With N12, we obtain for CuGaSn (space group F-43m) a DOS within ~0.2 eV of E$_F$ of 0.361 states/eV per atom and an average band velocity magnitude at E$_F$ of 11.92 10⁵ m/s. With r²SCAN+rVV10, we obtain for InSnTe (space group R$\bar{3}$m) a formation energy of -0.28 eV per atom.